DFT results

* V4P3 [Cmcm]: rev-vdW-DF2 (remark: not checked against measurements) ΔG_f(200 °C) in the harmonic approximation, relative to solid V and black P -0.830 eV per atom, ΔG_f(300 °C) in the harmonic approximation, relative to solid V and black P -0.822 eV per atom, ΔG_f(400 °C) in the harmonic approximation, relative to solid V and black P -0.814 eV per atom